1. monoclinic Hf<sub>2</sub>ZrSSe<sub>5</sub> [#8]: optB88-vdW formation energy -1.50 eV/atom
2. PtSn2S5Se [P3m1]: GGA-PBEsol (remark: doubtful: it includes the strain energy of another functional's geometry) formation energy -0.40 eV/atom